DFT results

| compound | symmetry | case | functional | remark | result |
|---|---|---|---|---|---|
| ZrSiO4 | I41/amd | (100) surface | DFT-r2SCAN | - | H2O adsorption energy at a metal or metalloid cation site -1.04 eV; NH3 adsorption energy at a metal or metalloid cation site -1.20 eV; H2O adsorption energy minus NH3 adsorption energy on a metal/metalloid cation 0.16 eV |
| rhombohedral Sc6WO12(0001) | R-3 | - | DFT-r2SCAN | - | H2O adsorption energy at a metal or metalloid cation site -0.84 eV; NH3 adsorption energy at a metal or metalloid cation site -0.81 eV; H2O adsorption energy minus NH3 adsorption energy on a metal/metalloid cation -0.03 eV |
| monoclinic CoMnSb2O6(101) | C2/c | - | r2SCAN+U | with the H2O split | H2O adsorption energy at a metal or metalloid cation site -2.18 eV |
| ZnMoO4 | P2/c | (010) surface | DFT-r2SCAN | - | H2O adsorption energy at a metal or metalloid cation site -0.75 eV; NH3 adsorption energy at a metal or metalloid cation site -0.93 eV; H2O adsorption energy minus NH3 adsorption energy on a metal/metalloid cation 0.18 eV |
| NaCaAsO4 | Pnma | (100) surface, on: cation | DFT-r2SCAN | with the H2O split | H2O adsorption energy at a metal or metalloid cation site -1.55 eV; H2O adsorption energy minus NH3 adsorption energy on a metal/metalloid cation -0.46 eV |
| Bi2CoTcO6 | C2/c | (111) surface, on: cation | r2SCAN+U | with the H2O split | H2O adsorption energy at a metal or metalloid cation site -0.97 eV |
| orthorhombic Ca3V2O7(010) | Cmc2_1 | - | r2SCAN+U | with the H2O split | H2O adsorption energy at a metal or metalloid cation site -1.59 eV; H2O adsorption energy minus NH3 adsorption energy on a metal/metalloid cation -0.85 eV |
| orthorhombic Bi2Fe4O9(100) | Pbam | - | r2SCAN+U | with the H2O split | H2O adsorption energy at a metal or metalloid cation site -1.17 eV; H2O adsorption energy minus NH3 adsorption energy on a metal/metalloid cation -0.42 eV |
| rhombohedral Sc6NpO12(0001) | R-3 | - | DFT-r2SCAN | - | H2O adsorption energy at a metal or metalloid cation site -0.93 eV; NH3 adsorption energy at a metal or metalloid cation site -0.86 eV; H2O adsorption energy minus NH3 adsorption energy on a metal/metalloid cation -0.07 eV |
| Ni2GeO4 | Fd-3m | (100) surface | DFT-r2SCAN | with the H2O split | H2O adsorption energy at a metal or metalloid cation site -1.83 eV |
| CaV2O6 | C2/m | (20-1) surface | DFT-r2SCAN | - | H2O adsorption energy at a metal or metalloid cation site -0.98 eV; NH3 adsorption energy at a metal or metalloid cation site -0.99 eV; H2O adsorption energy minus NH3 adsorption energy on a metal/metalloid cation 0.01 eV |
| pseudobrookite-type iron dititanate(110) | - | - | r2SCAN+U | with the H2O split | H2O adsorption energy at a metal or metalloid cation site -1.04 eV; CO adsorption energy minus H2O adsorption energy on a metal/metalloid cation 0.62 eV |